First-principles data

La₆NSe₃S₂ in #12 was studied in r²SCAN, where its density of states within about 0.4 eV of the Fermi energy equals 0.419 states/eV per atom.
AuZr in #123 was studied in GGA-PBEsol, where its density of states within about 0.4 eV of the Fermi energy equals 0.923 states/eV per atom.
Neutral interstitial Ba (Baᵢ) in LaBaTe₂ in #160 (28-site supercell) was studied in r2SCAN+SOC, where its density of states within about 0.4 eV of the Fermi energy equals 0.564 states/eV per atom.
Within optB88-vdW, an I substitutional on Se (I_Se) (next to 3 Sn) in Sn₃TaS₄Se₄ in #10 (1 of 8 replaced) is found to have a density of states within about 0.4 eV of the Fermi energy of 0.268 states/eV per atom.
Within HISS, a neutral Ti monovacancy (V_Ti) (site 3 of 3) in Nb₂Ti₃CN₄ in #107 (50-site supercell) is found to have a density of states within about 0.4 eV of the Fermi energy of 0.266 states/eV per atom.
A Zn substitutional on Ga (Zn_Ga) (next to 8 Ga and 4 Mn) in Ga₃Mn₂ in #83 (1 of 18 replaced) was studied in HSE12, where its density of states within about 0.4 eV of the Fermi energy equals 0.315 states/eV per atom, its spin polarisation of the electronic states near the Fermi level equals -23.52 %, its net spin magnetic moment per cell equals 45.98 μB and its maximum spin magnetic moment on a single atom equals 4.068 μB.
Within HSE, a freestanding sheet of W₂NbS₅Te is found to have a density of states within about 0.4 eV of the Fermi energy of 0.254 states/eV per atom.
A neutral Te monovacancy (V_Te) (site 4 of 4) in In₅ZnTe₈ in #5 (28-site supercell) was studied in HSE, where its density of states within about 0.4 eV of the Fermi energy equals 0.040 states/eV per atom.
Within GGA-PBEsol, Ni₃Pt in #65 is found to have a density of states within about 0.4 eV of the Fermi energy of 1.500 states/eV per atom, a spin polarisation of the electronic states near the Fermi level of -52.31 % and a maximum spin magnetic moment on a single atom of 0.723 μB.
SnPt₃La in #3 was studied in HISS, where its density of states within about 0.4 eV of the Fermi energy equals 0.335 states/eV per atom.
Within WC, Ni₅Co₃ in #65 is found to have a density of states within about 0.4 eV of the Fermi energy of 1.252 states/eV per atom, a spin polarisation of the electronic states near the Fermi level of -69.65 % and a maximum spin magnetic moment on a single atom of 1.730 μB.
A neutral S vacancy (next to 2 Co, 1 Cu and 1 Ni) in CuCoNiS4 in Imma (28-atom cell) was studied in HSE, where its density of states within about 0.4 eV of the Fermi energy equals 0.153 states/eV per atom.
Cu₃Sr₅ in #69 was studied in HSE, where its density of states within about 0.4 eV of the Fermi energy equals 0.583 states/eV per atom.
A Fe substitutional on Ta (Fe_Ta) in MoTaS₄ in #160 (1 of 4 replaced) was studied in r²SCAN, where its density of states within about 0.4 eV of the Fermi energy equals 0.166 states/eV per atom.
Within HSE, Zr substituting for Hf (site 4 of 4) in Hf4TiV2N7 in R3m (25% Zr) (remark: not the ground state; doubtful) is found to have a density of states within about 0.4 eV of the Fermi energy of 0.341 states/eV per atom.
Within HSE, IrLaCaSr₂ in #123 is found to have a density of states within about 0.4 eV of the Fermi energy of 0.616 states/eV per atom.